Computed values

CoSi2 (cobalt disilicide) (space group Fm-3m), slip by 1/2[1-10] on the (110) plane, slip between atomic layers separated by 1.88 Å / r²SCAN (remark: not checked against measurements) / unstable stacking fault energy γ_usf with relaxation only normal to the slip plane: 1865 mJ/m² / u_max/u_slip on the γ-line, with relaxation only perpendicular to the slip plane: 0.5 / maximum restoring stress, relaxation along the plane normal only: 15.43 GPa
GaSb (space group F-43m), slip by 1/2[1-10] on (111), in the shuffle set, under 2% tensile biaxial strain in the plane / HSE06 on r2SCAN geometries (remark: not checked against measurements; the cell has little or no gap) / unstable stacking fault energy γ_usf with in-plane relaxation also allowed: 1044 mJ/m²
InAs (indium arsenide) (space group F-43m), slip by 1/2[1-10] on the (110) plane / PBEsol on r2SCAN geometries (remark: not checked against measurements) / unstable stacking fault energy γ_usf with relaxation only normal to the slip plane: 979 mJ/m²
GaAs (gallium arsenide) (space group F-43m), slip by 1/6[11-2] on the (111) plane, glide set, electron-doped to 10×10²⁰ e⁻/cm³ / HSE06 on r2SCAN geometries (remark: not checked against measurements) / unstable stacking fault energy γ_usf with relaxation only normal to the slip plane: 1312 mJ/m² / generalized stacking fault energy (GSFE) at the end of the slip path, relaxed only normal to the fault plane: 36.6 mJ/m²
PtSi (space group Pnma), slip by [100] on (010), between atomic planes 1.80 Å apart, axes b < a < c / LDA on r2SCAN geometries (remark: not checked against measurements) / unstable stacking fault energy γ_usf with relaxation only normal to the slip plane: 1876 mJ/m²
AlN (aluminum nitride) (space group P63mc), slip by 1/3[1-100] on the (0001) plane, slip between the narrowly spaced planes (glide set), 3% out-of-plane tension, p–V-type work against that constant normal stress counted / HSE06 on r2SCAN geometries (remark: not checked against measurements) / unstable stacking fault energy γ_usf with relaxation only normal to the slip plane: 2266 mJ/m² / generalized stacking fault energy (GSFE) at the end of the slip path, relaxed only normal to the fault plane: 161 mJ/m²
Ir (space group Fm-3m), slip by 1/2[110] on (001) / RPBE on r2SCAN geometries (remark: not checked against measurements) / unstable stacking fault energy γ_usf with relaxation only normal to the slip plane: 1053 mJ/m²
TiSi2 (titanium disilicide) (space group Fddd), slip on (001) with slip vector [010], cut between planes with d = 2.13 Å, axes chosen so that c > a > b / LDA on r2SCAN geometries (remark: not checked against measurements) / unstable stacking fault energy γ_usf with relaxation only normal to the slip plane: 2080 mJ/m²
Ti (titanium) (space group P63/mmc), slip by 1/3[-12-10] on the (10-10) plane / r²SCAN (remark: not checked against measurements; this method probably overstates the magnetism) / unstable stacking fault energy γ_usf with relaxation only normal to the slip plane: 294 mJ/m² / u_max/u_slip on the γ-line, with relaxation only perpendicular to the slip plane: 0.35 / maximum restoring stress, relaxation along the plane normal only: 4.22 GPa
Y (yttrium) (space group P63/mmc), slip by 1/3[-1-123] on the (11-22) plane / LDA on r2SCAN geometries (remark: not checked against measurements) / unstable stacking fault energy γ_usf with relaxation only normal to the slip plane: 703 mJ/m²
Sn (tin) (space group I41/amd), slip on (110) with slip vector [001] / LDA on r2SCAN geometries (remark: not checked against measurements) / unstable stacking fault energy γ_usf with relaxation only normal to the slip plane: 265 mJ/m²
WC (tungsten carbide) (space group P-6m2), slip by 1/3[2-1-10] on the (01-10) plane / r²SCAN (remark: not checked against measurements) / unstable stacking fault energy γ_usf with relaxation only normal to the slip plane: 5107 mJ/m² / u_max/u_slip on the γ-line, with relaxation only perpendicular to the slip plane: 0.5 / maximum restoring stress, relaxation along the plane normal only: 55.29 GPa